Formula  Symmetry  Functional  Result
triclinic SbHCl6  P-1  r2SCAN+rVV10  energy above hull 19 meV/atom; cohesive energy 2.45 eV/atom; density 2.86 g/cm³; formation energy with spin-orbit coupling -0.816 eV/atom
orthorhombic Y2Ga  Pnma  r2SCAN  field gradient Vzz (Ga) -1.35 ×10²¹ V/m²; field gradient's asymmetry (Ga) 0.18; quadrupole coupling size (Ga) 5.59 MHz; highest NQR line (Ga) 2.81 MHz
monoclinic VSbO2Cl  P21/m  r2SCAN+U  electron mass (along b) 0.43 m_e; electron mass (at 4° from the normal to the bc plane) 0.84 m_e; electron mass (at 4° from c) 1.9 m_e
tetragonal La2MgRh3Sb4  P-4m2  r2SCAN  volume 23 Å³ per atom